- Pd3MoSe5 (R3): PBEsol bulk modulus 95 GPa
- Cu2CdTiS2Se2 (Fmm2): LDA calculated band gap 0.49 eV
- BeCdSeTe (Pmm2), +1.5% biaxial strain in the (100) plane: HSE06 longest distance from Te to its first shell of neighbours 2.487 Å, strain normal to the (100) plane -1.027 %
- TiMo2Si2C5 (R3m), -1% biaxial strain in the (0001) plane: PBEsol lowest optical phonon at the zone centre (negative if imaginary) 42.06 cm⁻¹